At the HSE06 level, hexagonal intermetallic TiZr8 in P6/mmm, #191 shows a D(E) averaged from about 0.2 eV below to about 0.2 eV above EF of 0.671 states/eV per atom.
According to revTPSS, a free-standing 2D crystal of indium selenide InSe has a calculated bandgap of 1.85 eV.
According to MS-PBEl, orthorhombic ordered ZnGa0.5In0.5 in Pmma, #51 (at the lattice parameters of Zn2GaAl) has a D(E) averaged from about 0.2 eV below to about 0.2 eV above EF of 0.282 states/eV per atom.
At the PBEsol level, tetragonal intermetallic VCuIn2 in P4/mmm, #123 shows a D(E) averaged from about 0.2 eV below to about 0.2 eV above EF of 0.585 states/eV per atom, a Fermi velocity averaged over the Fermi surface of 2.883 10⁵ m/s, a modulus of rigidity (Hill average) of 57.16 GPa, a Hill-averaged Young's modulus of 147.8 GPa, an elastic tensor component C11 of 187.0 GPa and an elastic tensor component C12 of 73.26 GPa.
According to r²SCAN, WCo2Zn in P4/mmm has an elastic Debye temperature θD of 430.6 K.
At the BEEF-vdW level, tetragonal intermetallic Ti3Ru4 in I4/mmm, #139 shows an E_form of -0.27 eV atom⁻¹.
According to SevenNet-0+D3(BJ) (machine-learned potential), orthorhombic C4H6N2S2Pb in Pmmn, #59 has a minimum optical phonon frequency ω_min at the Γ point (imaginary modes negative) of -86.58 cm^-1.
At the PBEsol+SOC level, tetragonal intermetallic FeCo3Cd4 in P4/mmm, #123 shows a net magnetization of 0.74 μB per atom.
According to PBEsol, In4HgSe3 in P2/c (on the lattice of In4HgTe3) has a D(E) averaged from about 0.4 eV below to about 0.4 eV above EF of 0.351 states/eV per atom.
At the HSE06 level, Na2ScSbS4 in P2/m shows a calculated bandgap of 2.16 eV.
According to r²SCAN, NaHg in Cmcm (at 4 GPa) has a calculated bandgap of 0.00 eV.
At the GFN1-xTB (tight binding) level, monoclinic ordered Bi2S0.5Te2.5 in Cm, #8 shows a V/N of 28.8 A^3/atom.
According to MS-PBEl, Mg4HgS5 in R-3m has a strong optical absorption onset E_onset at 10 μm⁻¹ of 2.915 eV, a 589 nm reflectivity of 22.80 %, an index of refraction at 589 nm of 2.827, an extinction coefficient κ (λ = 589 nm) of 0.035, an index of refraction at 193 nm of 2.668 and an extinction coefficient κ (λ = 193 nm) of 1.930.
According to r²SCAN, trigonal hafnium tantalum selenide HfTaSe4 in P-3m1, #164 (+0.5% (0001) biaxial strain) has a calculated bandgap of 0.00 eV.
According to PBEsol+SOC, Zr2MnIr2NiAl2 in P-4m2 has a D(E) averaged from about 0.2 eV below to about 0.2 eV above EF of 0.531 states/eV per atom.
According to LDA, hexagonal TiZnO3 (ε_[0001] = -0.5%, uniaxial) (remark: doubtful) has a directionally averaged hole effective mass (harmonic mean) of 1.412 m_e.